{"compound": "OH-terminated α-cristobalite SiO2(101) with 4.9 OH nm⁻² as single silanols", "system": "reaction B-O-H* + GaMe3 → B-O-GaMe2* + CH4 (next cycle's ligand exchange; following O-H* + BCl3 → O-BCl2* + HCl and then O-BCl2* + H2O → O-BCl(OH)* + HCl and then O-BCl(OH)* + H2O → O-B(OH)2* + HCl; the grafted B is bonded to one O of the surface), slab area 1.63 nm² per cell", "method": "HSE06-D3(BJ)//r2SCAN+rVV10 with a ωB97M-V cluster correction", "remark": "r2SCAN+rVV10 missed its lab check on barriers", "ΔE‡ relative to the adsorbed reactants [eV]": 1.14, "energy of the transition state with respect to the infinitely separated reactants [eV]": 0.28, "reverse activation barrier Ea,r with respect to the adsorbed products [eV]": 1.68, "maximum rise in energy from any state to a later one on the full reaction and desorption profile [eV]": 1.14}
{"compound": "Hf2Si2O5N2 with an amorphous structure", "system": "reaction Si-O + NH3 → Si-NH2 + H-O of one molecule with one Si-O bond, for a typical Si–O bond of 1.6 Å, with 2 O and 2 N neighbors on the attacked Si and 1 Si and 2 Hf on the leaving O, whose other bonds make angles of 94° and 154° with this bond", "method": "PBE0-D3(BJ) on r2SCAN+rVV10 geometries", "remark": "barely checked against measurements; a learned potential made the glass; other bonds change too; probably about 0.2 eV too low, to judge by coupled cluster on molecules; the search is unsure in glasses with a metal; the highest of 3 saddles; includes the molecule's move from another atom, where it may react more easily; a higher saddle may lie on the way", "transition-state energy above the molecule's lowest state beside the bond [eV]": 2.23}
{"compound": "hydroxylated bixbyite Y2O3(111), with 3.1 bridging OH per nm²", "system": "etch step *Y + *OH + HCl(g) + H2O(g) → *Y-Cl + H2O(g) + H2O(g) (HCl turning OH into H2O, with H2O as the proton's relay), 1.94 nm^2 surface supercell", "method": "r2SCAN+rVV10", "remark": "not checked against measurements; a barrierless path may exist; a lower path may exist; the barrier may be largely the molecule's release from another site", "reaction barrier with respect to the adsorbed reactant [eV]": 0.07, "ETS relative to the separated reactants [eV]": -1.02, "reverse barrier height referenced to the adsorbed products [eV]": 1.80, "effective activation energy Ea,eff (largest uphill climb from any state to a later one, desorption included) [eV]": 1.72}
{"compound": "otherwise H-covered Ge(001)-2×1", "system": "reaction SiCl3* + H* → SiCl2* + HCl(g) (elimination from an adsorbed fragment; the group's Cl leaves with the other site's H, and its Si atom bonds to that site) at the two atoms of one dimer (Ge-SiCl3 and Ge-H), 2.56 nm² cell", "method": "rev-vdW-DF2//r2SCAN+rVV10", "remark": "not checked against measurements", "activation energy barrier (Ea) [eV]": 2.40, "Eb,rev referenced to the adsorbed products [eV]": 0.70}
{"compound": "(100) LiF surface", "system": "ligand transfer F* + Hhfac → hfac* + HF, which hands hfac to a top Li atom (originally bonded to 5 F), 1.18 nm^2 surface supercell", "method": "HSE06-D3(BJ)//r2SCAN+rVV10", "remark": "r2SCAN+rVV10 missed its lab check on barriers; a lower path may exist; no saddle was found; the barrier may be largely the molecule's release from another site; the product has a lower form", "reaction barrier with respect to the adsorbed reactant [eV]": 1.75}
{"compound": "β-Ga2O3(010), hydroxylated, terminal OH 5.8 nm⁻², bridging OH 5.8 nm⁻²", "system": "reaction OH* + H2O2 → OOH* + H2O (surface group's replacement), periodic surface cell, 1.37 nm²", "method": "r2SCAN+rVV10", "remark": "not checked against measurements", "activation energy with respect to the adsorbed reactant [eV]": 0.40, "TS energy vs. separated reactants [eV]": -0.69, "Eb,rev referenced to the adsorbed products [eV]": 0.27}
{"compound": "amorphous Si3N4 with 4.3 NH2 and 4.3 NH per nm²", "system": "etch step (*N)SiF3 + H2O(g) → *NH + SiF3(OH)(g) (H2O breaking the last Si-N back bond; once the site has reacted with 2 HF), at the Si that starts bonded to F at 1.58, F at 1.58, F at 1.58 and N at 1.67 Å, whose 1.67 Å bond breaks, 1.16 nm² cell", "method": "RPBE//r2SCAN+rVV10", "remark": "r2SCAN+rVV10 missed its lab check on barriers; a lower path may exist; its edge-sharing tetrahedra may be unusually reactive; one patch of a glass that a learned potential made; one site of one small amorphous model; the surface is metastable, as it has a lower form", "reaction barrier measured from the adsorbed initial state [eV]": 1.37, "ETS (relative to separated reactants) [eV]": 1.33, "reverse activation barrier with respect to the adsorbed final state [eV]": 1.80}
{"compound": "H-covered Si(111) with one adatom bound to each topmost Si", "system": "etch step (*Si)2SiI2 + I2(g) → (*Si)SiI3 + *SiI (I2 breaking the Si-Si back bond; once the site has reacted with 1 HI), supercell cross-section 1.15 nm²", "method": "HSE06-D3(BJ)//r2SCAN+rVV10 with a ωB97M-V cluster correction", "remark": "r2SCAN+rVV10 missed its lab check on barriers; a lower path may exist; other bonds change too; the saddle covers only part of the step", "reaction barrier measured from the adsorbed initial state [eV]": 2.01, "ETS (relative to separated reactants) [eV]": 1.49, "back-reaction barrier from an intermediate [eV]": 0.27, "overall energy barrier (largest rise from any state to a later one) [eV]": 2.01}
{"compound": "a-SiBCN containing 8 at.% H (Si28B24N54C8H10 cell)", "system": "reaction B-N + CH3OH → B-OCH3 + H-N of one molecule with one B-N bond, via the lowest-energy TS located among the bonds studied", "method": "PBE0-D3(BJ) on r2SCAN+rVV10 geometries", "remark": "barely checked against measurements; the glass is a bond-switching model; this glass's gap and easiest reactions may be those of defects; probably about 0.2 eV too low, to judge by coupled cluster on molecules; the molecule may have easier ways to react; the attacked bond doesn't fully break", "transition-state energy above the molecule's lowest state beside the bond [eV]": 0.01}
{"compound": "amorphous InGaZnO4 with an areal OH density of 6.9 groups/nm²", "system": "reaction O-SiCl3* + H2O → O-SiCl2(OH)* + HCl (co-reactant's ligand exchange; following O-H* + SiCl4 → O-SiCl3* + HCl; the grafted Si is bonded to one O of the surface), periodic surface cell, 1.16 nm²", "method": "RPBE//r2SCAN+rVV10", "remark": "r2SCAN+rVV10 missed its lab check on barriers; a lower path may exist; one patch of a glass that a learned potential made", "activation energy with respect to the adsorbed reactant [eV]": 1.23, "TS energy vs. separated reactants [eV]": 0.90, "Eb,rev referenced to the adsorbed products [eV]": 0.91}
{"compound": "Si0.5Ge0.5(100) with OH-terminated Si and H-terminated Ge on every dimer, on alternate sides of the row", "system": "reaction O-H* + AlMe3 → O-AlMe2* + CH4 (first ligand exchange), periodic surface cell, 1.22 nm²", "method": "RPBE//r2SCAN+rVV10", "remark": "r2SCAN+rVV10 missed its lab check on barriers; one random arrangement of the alloy", "activation energy with respect to the adsorbed reactant [eV]": 0.49, "TS energy vs. separated reactants [eV]": 0.29, "Eb,rev referenced to the adsorbed products [eV]": 1.70}
{"compound": "Al3O3N with an amorphous structure", "system": "reaction Al-O + NH3 → Al-NH2 + H-O of one molecule with one Al-O bond, one representative bond, length 1.86 Å, reacting Al center with 5 O and 1 N neighbors, departing O with 3 Al at 129° and 140° relative to the bond", "method": "rev-vdW-DF2 on r2SCAN+rVV10 geometries", "remark": "barely checked against measurements; a learned potential made the glass; other bonds change too; probably about 0.2 eV too low, to judge by coupled cluster on molecules; the search is unsure in glasses with a metal", "transition-state energy above the molecule's lowest state beside the bond [eV]": 1.47}
{"compound": "hydroxylated α-Al2O3(0001), with 15.3 bridging OH per nm²", "system": "reaction O-H* + SiHMe3 → O-SiMe3* + H2 (first ligand exchange), 1.37 nm² cell", "method": "RPBE//r2SCAN+rVV10", "remark": "r2SCAN+rVV10 missed its lab check on barriers", "ΔE‡ relative to the adsorbed reactants [eV]": 2.33, "energy of the transition state with respect to the infinitely separated reactants [eV]": 2.59, "reverse activation barrier Ea,r with respect to the adsorbed products [eV]": 1.11, "maximum rise in energy from any state to a later one on the full reaction and desorption profile [eV]": 2.59}
{"compound": "otherwise clean GaP(001)-2×4 with mixed dimers", "system": "reaction H2(g) + Cl* → H* + HCl(g) (exchange with a surface group; the molecule's H atom bonds to the surface group's Cl atom, and the rest of the molecule stays on the surface) at a surface Ga atom, a neighbouring P bears H, 2.36 nm² cell", "method": "rev-vdW-DF2//r2SCAN+rVV10", "remark": "not checked against measurements", "ΔE‡ relative to the adsorbed reactants [eV]": 1.16, "energy of the transition state with respect to the infinitely separated reactants [eV]": 1.11, "activation energy of the back reaction from an intermediate [eV]": 0.27}
{"compound": "bare (001) face of tetragonal-phase SrTiO3, terminated by a TiO2 plane", "system": "etch step CCl4(g) → CCl3 (on 2 Ti) + Cl (on 1 Ti), where the CCl3 is held only through its Cl, with no bond from its C to the surface (CCl4 breaking its C-Cl bond), 1.21 nm^2 surface supercell", "method": "r2SCAN+rVV10", "remark": "not checked against measurements; a spin crossing wasn't calculated; the saddle may be that of another motion", "reaction barrier with respect to the adsorbed reactant [eV]": 1.06, "ETS relative to the separated reactants [eV]": 0.36, "energy barrier for the back reaction [eV]": 0.11, "overall barrier (largest rise from any state to a later one) [eV]": 1.06}
{"compound": "clean AlAs(110)", "system": "reaction Ga(C2H5)3(g) → Ga(C2H5)2* + C2H5* (dissociative adsorption; Ga(C2H5)2 goes to the As atom and C2H5 to the Al atom) at two bonded surface atoms (bare Al and bare As), 1.36 nm² cell", "method": "rev-vdW-DF2//r2SCAN+rVV10", "remark": "r2SCAN+rVV10 missed its lab check on barriers; a lower path may exist", "activation energy with respect to the adsorbed reactant [eV]": 0.21, "TS energy vs. separated reactants [eV]": -1.13, "activation energy for the back reaction [eV]": 0.57, "overall energy barrier (largest rise from any state to a later one) [eV]": 0.21}
{"compound": "La2Hf2O7 with an amorphous structure", "system": "reaction Hf-O + H2 → Hf-H + H-O of one molecule with one Hf-O bond, via the lowest-energy TS located among the bonds studied", "method": "PBE0-D3(BJ) on r2SCAN+rVV10 geometries", "remark": "barely checked against measurements; a learned potential made the glass; probably about 0.2 eV too low, to judge by coupled cluster on molecules; the search is unsure in glasses with a metal; the molecule may have easier ways to react", "transition-state energy above the molecule's lowest state beside the bond [eV]": 0.14}
{"compound": "(111) surface of palladium carrying 1.0 F per nm² on the terrace", "system": "etch step *PdF + *F → PdF2(g) (the Pd is an adatom, and takes F from the terrace), 1.05 nm^2 surface supercell", "method": "RPBE//r2SCAN+rVV10", "remark": "not checked against measurements; its electronic state is in doubt; the saddle may be that of another motion", "forward activation energy [eV]": -0.01, "reverse barrier height referenced to the adsorbed products [eV]": 0.80}
{"compound": "otherwise adsorbate-free GaSb(110) surface", "system": "reaction C2H5* + H* → C2H6(g) (recombinative desorption) at two bonded surface atoms (Ga-C2H5 and Sb-H), periodic surface cell, 1.58 nm²", "method": "r2SCAN+rVV10", "remark": "this method missed its lab check on barriers", "activation energy barrier (Ea) [eV]": 1.26, "Eb,rev referenced to the adsorbed products [eV]": 1.84}
{"compound": "stepped 4H-SiC(0001) surface with bilayer steps, H-terminated except at the reaction site", "system": "reaction CH3* + H* → CH2* + H2(g) (elimination from an adsorbed fragment; the group's H leaves with the other site's H) at two neighbouring atoms of a step's edge (C-CH3 and C-H), periodic surface cell, 2.62 nm²", "method": "HSE06-D3(BJ)//r2SCAN+rVV10 with a ωB97M-V cluster correction", "remark": "not checked against measurements; a lower path may exist; the saddle may be that of another motion", "activation energy barrier (Ea) [eV]": 4.53, "Eb,rev referenced to the adsorbed products [eV]": 0.52}
{"compound": "clean In0.5Ga0.5As(110)", "system": "etch step *GaBr2 + Br2(g) → *GaBr2-Br + Br (on 1 As), where Br is shared with In (Br2 splitting its Br-Br bond; once the site has reacted with 2 Br2), 1.46 nm^2 surface supercell", "method": "RPBE//r2SCAN+rVV10", "remark": "not checked against measurements; a barrierless path may exist; a higher saddle may lie on the way; a lower path may exist; the alloy is an ordered stand-in; the reference surface relaxed to a lower form; the saddle covers only a later part of the step", "ΔE‡ relative to the initial state [eV]": 0.59, "ETS relative to the separated reactants [eV]": -1.33}
{"compound": "otherwise adsorbate-free GaAs(110) surface", "system": "reaction H* + H* → H2(g) (recombinative desorption) at two bonded surface atoms (In-H and As-H), periodic surface cell, 1.35 nm²", "method": "rev-vdW-DF2//r2SCAN+rVV10", "remark": "r2SCAN+rVV10 missed its lab check on barriers; a higher saddle may lie on the way", "activation energy barrier (Ea) [eV]": 1.33, "Eb,rev referenced to the adsorbed products [eV]": 1.55}
{"compound": "clean GaAs(110) surface", "system": "etch step *AsH2 + *AsH → *As + AsH3(g) (AsH3 forming from AsH2 and a neighbouring AsH; once the site has reacted with 3 HCl), supercell cross-section 1.35 nm²", "method": "r2SCAN+rVV10", "remark": "not checked against measurements; the initial surface may have a lower form", "activation energy barrier [eV]": 1.61}